Calculated properties

We ran PBE on triclinic Ga7As2P2Sb3 (P1) (remark: doubtful: the gap is so narrow that the bands may be inverted) and found that its electron effective mass is 0.02 m_e.
When B6P4SbAs (C222) is calculated with GFN1-xTB (tight binding), the electron effective mass is 0.46 m_e.
When monoclinic Al3Ga3As4P2 (Cm) is calculated with WC, the electron effective mass is 0.13 m_e.
When rhombohedral BiSb3Sn4O14 (R-3m) is calculated with LAK, the electron effective mass is 0.41 m_e.
We ran PBE+D3(BJ) on Ga2TeSe (P3m1) and found that its electron effective mass is 0.09 m_e.
When monoclinic Ba4ZnCd3O4Se4 (Pm) is calculated with PW91, the electron effective mass is 0.28 m_e.
We ran PBEsol on orthorhombic ordered Sc0.6Al0.4N (Immm) and found that its electron effective mass is 0.32 m_e.
We ran rev-vdW-DF2 on monoclinic HfPtS2Se2 (Pm) and found that its electron effective mass is 0.52 m_e.
When a sheet of Sb4S3Se3 (Pmn21) (1 layer) is calculated with PBE+D3(BJ), the electron effective mass is 0.21 m_e.
When Cs4Cd3PbBr12 (Im-3m) is calculated with r2SCAN, the electron effective mass is 0.54 m_e.
When tetragonal ordered Na0.5Li0.5Cl (P4/mmm) is calculated with PBEsol, the electron effective mass is 0.42 m_e.
We ran PBE on monoclinic LaYTaNbO8 (P2) and found that its electron effective mass is 2.16 m_e.